Calculations on the reaction O-H* + Hf(NEtMe)4 → O-Hf(NEtMe)3* + HNEtMe (Hf(NEtMe)4 = tetrakis(ethylmethylamido)hafnium) at a full inhibitor layer of butylphosphonic acid (bound by BuPO3H2 + OH* → PC4H10O3* + H2O; 3.3 per nm²), less one molecule per cell, on amorphous HfO2 surface with an OH density of 6.7 nm⁻² (1.19 nm² cell) with optB88-vdW//r2SCAN+rVV10 (remark: not checked against measurements; one patch of a glass that a learned potential made) yield a transition-state energy relative to the separated reactants of -1.37 eV, an energy barrier with respect to the adsorbed state of 0.34 eV, a transition-state energy difference between the inhibited and uninhibited surfaces (inhibited − uninhibited, each at its best site) of 0.81 eV, a ΔE_r for forming the adsorbed products from the non-interacting reactants of -1.43 eV and a reaction energy between isolated reactants and isolated products of -1.68 eV.
Calculations on the reaction O-H* + Ti(NMe2)4 → O-Ti(NMe2)3* + HNMe2 (Ti(NMe2)4 = tetrakis(dimethylamido)titanium) at a full inhibitor layer of bis(dimethylamino)dimethylsilane (bound by SiMe2(NMe2)2 + H* → SiC4H12N* + C2H7N; 2.0 per nm²) on amorphous TiO2 with 4.1 OH per nm² (1.46 nm² cell) with HSE06-D3(BJ)//r2SCAN+rVV10 (remark: not checked against measurements; one patch of a glass that a learned potential made) yield a transition-state energy relative to the separated reactants of -0.47 eV, an energy barrier with respect to the adsorbed state of 0.52 eV, a ΔE_r for forming the adsorbed products from the non-interacting reactants of -0.71 eV and a reaction energy between isolated reactants and isolated products of -1.01 eV.
Calculations on the reaction Ru(EtCp)(NC4H4) → Ru(EtCp)* + NC4H4* (Ru(EtCp)(NC4H4) = (ethylcyclopentadienyl)(pyrrolyl)ruthenium) at a full inhibitor layer of bis(dimethylamino)dimethylsilane (bound by SiMe2(NMe2)2 → SiC6H17N2* + ½ H2; 1.9 per nm²) on clean (0001) surface of ruthenium (1.57 nm² cell) with optB88-vdW//r2SCAN+rVV10 (remark: not checked against measurements; the inhibitors move aside, over an unknown barrier; the top may be a constrained point on the way into the layer) yield a transition-state energy relative to the separated reactants of 0.74 eV and a transition-state energy difference between the inhibited and uninhibited surfaces (inhibited − uninhibited, each at its best site) of 3.89 eV.
With r2SCAN+rVV10, we obtain for the reaction Mo(CO)6 → Mo(CO)5* + CO* at a full inhibitor layer of bis(dimethylamino)dimethylsilane (bound by SiMe2(NMe2)2 → SiC6H17N2* + ½ H2; 2.0 per nm²) on clean (110) surface of molybdenum (1.54 nm² cell) (remark: not checked against measurements; from a constrained structure, not a true saddle; the inhibitors move aside, over an unknown barrier; the top may be a constrained point on the way into the layer) a transition-state energy relative to the separated reactants of 0.31 eV and a transition-state energy difference between the inhibited and uninhibited surfaces (inhibited − uninhibited, each at its best site) of 5.62 eV.
With rev-vdW-DF2//r2SCAN+rVV10, we obtain for the reaction [C2H2N3]* + HfCp(NMe2)3 → NMe2* + [C2H2N3]Hf(C5H5)(NMe2)2* (HfCp(NMe2)3 = (cyclopentadienyl)tris(dimethylamido)hafnium) at a full inhibitor layer of 1,2,4-triazole (bound by triazole → C2H2N3* + ½ H2; 5.4 per nm²) on clean (111) surface of copper (1.48 nm² cell) (remark: not checked against measurements; a structure isn't fully relaxed; from a constrained structure, not a true saddle) a transition-state energy relative to the separated reactants of 1.99 eV and an energy barrier with respect to the adsorbed state of 3.18 eV.
With optB88-vdW//r2SCAN+rVV10, we obtain for the reaction [C4H9S]* + MoO2Cl2 → Cl* + [C4H9S]MoO2Cl at a full inhibitor layer of butanethiol (bound by BuSH + OH* → C4H9S* + H2O; 4.1 per nm²) on W native oxide, modeled as a-WO3 with 4.1 OH/nm² (1.46 nm² cell) (remark: not checked against measurements; from a constrained structure, not a true saddle; one patch of a glass that a learned potential made) a transition-state energy relative to the separated reactants of 0.71 eV and an energy barrier with respect to the adsorbed state of 1.58 eV.
Calculations on the reaction Ru(acac)2(CO)2 → Ru(acac)2(CO)* + CO (Ru(acac)2(CO)2 = bis(acetylacetonato)dicarbonylruthenium) at a full inhibitor layer of (dimethylamino)trimethylsilane (bound by SiMe3(NMe2) + H* → SiC3H9* + C2H7N; 2.8 per nm²), less one molecule per cell, on amorphous SiO2 surface with an OH density of 4.1 nm⁻² (1.45 nm² cell) with rev-vdW-DF2//r2SCAN+rVV10 (remark: not checked against measurements; an unconfirmed saddle; one patch of a glass that a learned potential made; the slab has a lower form) yield a transition-state energy relative to the separated reactants of 1.53 eV and a transition-state energy difference between the inhibited and uninhibited surfaces (inhibited − uninhibited, each at its best site) of 0.62 eV.
With r2SCAN+rVV10, we obtain for the reaction Hf(NMe2)4 → C8H23HfN4* + H* (by C-H scission; Hf(NMe2)4 = tetrakis(dimethylamido)hafnium) at a full inhibitor layer of pyridine (bound by pyridine → C5H4N* + H*; 3.8 per nm²) on clean C54-TiSi2(001) surface (1.57 nm² cell) (remark: not checked against measurements; the slab has a lower form) a transition-state energy relative to the separated reactants of 1.79 eV, an energy barrier with respect to the adsorbed state of 2.53 eV, a transition-state energy difference between the inhibited and uninhibited surfaces (inhibited − uninhibited, each at its best site) of 4.25 eV and a ΔE_r for forming the adsorbed products from the non-interacting reactants of 0.76 eV.
With RPBE//r2SCAN+rVV10, we obtain for the reaction H2 → H* + H* on clean (110) surface of tungsten (1.13 nm² cell) (remark: r2SCAN+rVV10 missed its lab check on barriers) a transition-state energy relative to the separated reactants of -0.19 eV.
Calculations on the reaction [C11H19O2]* + Hf(NMe2)4 → NMe2* + [C11H19O2]Hf(NMe2)3 (Hf(NMe2)4 = tetrakis(dimethylamido)hafnium) at a full inhibitor layer of 2,2,6,6-tetramethyl-3,5-heptanedione (enol) (bound by Hthd + NH2* → C11H19O2* + NH3; 1.7 per nm²) on amorphous Si3N4 with 4.3×10¹⁴ cm⁻² NH2 and 4.3×10¹⁴ cm⁻² NH (1.16 nm² cell) with ωB97M-V//r2SCAN+rVV10 (remark: not checked against measurements; from a constrained structure, not a true saddle; its edge-sharing tetrahedra may be unusually reactive; one patch of a glass that a learned potential made; the slab has a lower form) yield a transition-state energy relative to the separated reactants of 6.11 eV and an energy barrier with respect to the adsorbed state of 6.90 eV.
Calculations on the reaction O-[C3H9Si]* + MoCl5 → O-MoCl4* + [C3H9Si]Cl at a full inhibitor layer of (dimethylamino)trimethylsilane (bound by SiMe3(NMe2) + H* → SiC3H9* + C2H7N; 3.9 per nm²), less one molecule per cell, on amorphous Ta2O5 with 4.7 OH per nm² (1.27 nm² cell) with HSE06-D3(BJ)//r2SCAN+rVV10 (remark: not checked against measurements; one patch of a glass that a learned potential made; the slab has a lower form) yield a transition-state energy relative to the separated reactants of 1.99 eV, an energy barrier with respect to the adsorbed state of 2.67 eV, a ΔE_r for forming the adsorbed products from the non-interacting reactants of 0.12 eV and a reaction energy between isolated reactants and isolated products of -0.39 eV.
With r2SCAN+rVV10, we obtain for the reaction [C2HN3]H* + RuO4 → [C2HN3]ORuO2(OH)* at a full inhibitor layer of 1,2,4-triazole (bound by triazole → C2H2N3* + ½ H2; 5.6 per nm²) on bare (100) face of TiN (1.78 nm² cell) (remark: not checked against measurements) a transition-state energy relative to the separated reactants of 0.94 eV, an energy barrier with respect to the adsorbed state of 1.47 eV and a ΔE_r for forming the adsorbed products from the non-interacting reactants of -1.98 eV.